First-principles data

Compound  Symmetry  Theory  Largest atomic moment [μB]  Magnetisation [T]  Lead of parallel spins over the best other order [meV per magnetic atom]
MgMnTe2  P-3m1, trigonal  r2SCAN+rVV10  4.45  0.00  -15